DFT results

Compound; Case; Theory; Remark; Intensity-weighted band center in the harmonic approximation [cm^-1]
dried amorphous SiO2, with strained, exposed Si and 1.4 free OH per nm²; "band of the antisymmetric Si-C stretch of CH3 bonded to Si (mixed with the rock of CH3 bonded to Si; 2 modes per cell) at the reacting site after the step O-H* + SiMe3(NMe2) → O-SiMe3* + HNMe2, 1.5 nm² cell"; rev-vdW-DF2; "such values missed their lab check in r2SCAN+rVV10; one small patch, and a learned potential made the glass; the product may have lower forms"; 676